We ran rev-vdW-DF2 on HCOOH* → HCO* + OH* on CO-precovered Ru(10-15) (8.9 CO/nm²) (A = 1.35 nm²) (remark: this method missed its lab check on clean surfaces' barriers; the layer rearranges into a higher form than its reference, and a lower one may exist; the barrier may be too high, as the path starts above the reactants' lowest state; the search may have missed a lower arrangement of the layer) and found that its activation barrier relative to the adsorbed reactant is 1.09 eV and its reverse activation energy relative to the separately adsorbed products is 1.40 eV.
We ran optB88-vdW//rev-vdW-DF2 on the reaction Ir(hfac)(CO)2* → Ir(hfac)(CO)* + CO* on Ir(100) (hfac: hexafluoroacetylacetonate) (remark: the same calculation in rev-vdW-DF2 missed its lab check; the barrier may be too low, as DFT didn't follow the whole path; it probably has a faster way to split) and found that its activation barrier relative to the adsorbed reactant is 0.13 eV and its apparent activation energy relative to the gas-phase reactant is -3.35 eV.